Simulation summary

Crystal & Symmetry & Functional & Result \\
\hline
AgSnAsS$_4$ & Imma & r2SCAN & G-modulus 21.7 GPa; elastic modulus 58.9 GPa; Poisson coefficient 0.36; calculated density 4.60 g cm⁻³; bulk modulus (K) 68.5 GPa; elastic anisotropy index Aᵁ 0.72 \\
BaSrReN3 & P63/mmc & r2SCAN & E$_f$ -1.0 eV/atom \\